Task: estimate the BLYP result for monoclinic S₃SnSr₂ (space group C2/c) (remark: doubtful: it includes the strain energy of another functional's geometry).
Answer: formation enthalpy -1.82 eV/atom